Simulation summary

With r2SCAN, we obtain for neutral palladium on the germanium site in Ge2La3PdSn3 (space group P31m, no. 157) (27-atom cell, from the pure elements) an energy of formation of -0.80 eV.

With r2SCAN, we obtain for a neutral vacant tin site (site 1 of 2) in AgScSe4Sn2 (space group P2/m, no. 10) (32-atom cell, from the pure elements) an energy of formation of -0.71 eV.